First-principles data

r2SCAN+U gives h-indium manganite (space group No. 185) (temperature: 300 K) a phonon thermal conductivity of 5.9 W/m·K, a lattice thermal conductivity without isotope scattering of 5.9 W/m·K, a lattice thermal conductivity κ_L for 100 nm grains of 4.0 W/m·K, a lattice contribution to the thermal diffusivity of 2.1 mm²/s, an isochoric heat capacity per unit volume of 2.79 MJ/(m³ K) and an anharmonic phonon linewidth as a percentage of phonon frequency (weighted by heat capacity) of 2.8.
r2SCAN meta-GGA gives Cu2WO4 (space group No. 2) (temperature: 300 K) a frequency at 50% cumulative lattice thermal conductivity for 100 nm grains of 40 1/cm and a frequency at 90% cumulative lattice thermal conductivity for 100 nm grains of 240 1/cm.
r2SCAN meta-GGA gives CaScS2F (space group No. 129) a static dielectric constant of 17.6.
r2SCAN+U predicts that NiMnTeO6 (space group No. 102) (temperature: 600 K) has a wavenumber below which vibrational modes carry 50% of the heat current of 93 1/cm and a wavenumber below which vibrational modes carry 90% of the heat current of 191 1/cm.
HSE06 + SOC predicts that conduction electrons in AgScS2 (space group No. 164) has a maximum S²σ/τ at 300 K of 12 ×10¹⁰ W/(m K² s), a maximum S²σ/τ at 600 K of 35 ×10¹⁰ W/(m K² s) and a maximum S²σ/τ at 900 K of 68 ×10¹⁰ W/(m K² s).
r2SCAN+U gives Mn2(SO4)(OH)2 (space group No. 15) a r.m.s. amplitude of vibration of sulfur parallel to the a axis at 298 K of 0.081 angstrom, a root-mean-square displacement of sulfur atoms along b at 298 K of 0.088 angstrom, a √⟨u_c²⟩ of S at 298 K of 0.094 angstrom, a r.m.s. amplitude of vibration of oxygen parallel to the a axis at 298 K of 0.106 angstrom, a root-mean-square displacement of oxygen atoms along b at 298 K of 0.113 angstrom and a √⟨u_c²⟩ of O at 298 K of 0.113 angstrom.
r2SCAN+rVV10 gives HfZrS4 (space group No. 12) a maximum phonon frequency of 348 1/cm, a highest long-wavelength LO phonon frequency ω_LO of 342 1/cm, a mean phonon frequency of 216 1/cm, a first-moment Debye temperature of 414 K, a largest phonon band gap of 0 1/cm and a vibrational energy at 0 K of 40.1 meV/atom.
r2SCAN meta-GGA gives Mg15Si (space group P-6m2) a pressure derivative of the highest mode frequency of 10.0 cm-1/GPa, a Grueneisen coefficient of the highest-lying vibrational mode of 1.50, a lowest mode Grüneisen parameter γ_i, excluding modes below 50 cm-1 of 1.2 and an elastic bulk modulus of 42 GPa.
r2SCAN meta-GGA predicts that B8O (space group No. 8) has a largest linear electro-optic coefficient of 0.84 pm/V, a maximum electro-optic figure of merit n³r of 13.1 pm/V and a maximum electro-optic figure of merit n³r/ε (ε along the field) of 1.86 pm/V.
r2SCAN+U predicts that rutile molybdenum dioxide has a sum of the 0 K compliance matrix elements S11 and S12 of 2.66 1/TPa, a 0 K compliance matrix element S13 of -0.99 1/TPa and a 0 K compliance matrix element S33 of 2.86 1/TPa.
r2SCAN meta-GGA gives G-phase Hf6Ni16Si7 a mean on-site interatomic force constant (IFC) for Hf of 185 N/m, a mean on-site interatomic force constant (IFC) for Ni of 165 N/m and a mean on-site interatomic force constant (IFC) for Si of 195 N/m.
r2SCAN meta-GGA gives magnesium cyanamide (MgCN2) (space group No. 194) a vibrational Helmholtz free energy at 50 K of 111 meV/atom, a vibrational Helmholtz free energy at 100 K of 110 meV/atom, a vibrational Helmholtz free energy at 200 K of 105 meV/atom, a vibrational Helmholtz free energy at 298 K of 93 meV/atom, a vibrational Helmholtz free energy at 600 K of 28 meV/atom and a vibrational Helmholtz free energy at 1000 K of -109 meV/atom.
r2SCAN+rVV10 gives AgMn2GeTe4 (space group No. 121) a vibrational Helmholtz free energy at 50 K of 19 meV/atom, a vibrational Helmholtz free energy at 100 K of 11 meV/atom, a vibrational Helmholtz free energy at 200 K of -19 meV/atom, a vibrational Helmholtz free energy at 298 K of -60 meV/atom, a vibrational Helmholtz free energy at 600 K of -232 meV/atom and a vibrational Helmholtz free energy at 1000 K of -519 meV/atom.
r2SCAN meta-GGA gives half-Heusler ScRhTe a Kurtz–Perry effective second-harmonic generation coefficient d_KP of 370 pm/V, a maximum second-order NLO coefficient d for co-polarized fundamental and SH waves of 506 pm/V, a refractive index of 3.883 and a Miller coefficient of 0.133 pm/V.
r2SCAN+U gives Li5CrBr8 (space group Cmmm) (remark: without LO-TO splitting) a highest-frequency Γ mode without LO–TO splitting of 337 1/cm.
r2SCAN meta-GGA gives La3AsO3 (space group No. 12) (temperature: 300 K) a phonon thermal conductivity of 2.6 W/m·K, a lattice thermal conductivity without isotope scattering of 2.6 W/m·K, a lattice thermal conductivity κ_L for 100 nm grains of 2.1 W/m·K, a lattice contribution to the thermal diffusivity of 1.5 mm²/s, an isochoric heat capacity per unit volume of 1.76 MJ/(m³ K) and an anharmonic phonon linewidth as a percentage of phonon frequency (weighted by heat capacity) of 3.0.